Ru2CuAl3, (010) film, about 12 Å thick ({110} on the underlying cubic axes), with W for the outermost Ru
functional: HISS
theoretical band gap: 0.00 eV

Ti₃SiO(110) surface (Cmcm), film thickness 9.0 Å
functional: HSE06
theoretical band gap: 0.00 eV

Sc₂LiAgHf₂Se₈ (Imm2)
functional: GGA-PBEsol
theoretical band gap: 0.47 eV

ordered GaTe₀.₅S₀.₅ (C2/m), ultrathin sheet, layer count 1
functional: rVV10
theoretical band gap: 1.11 eV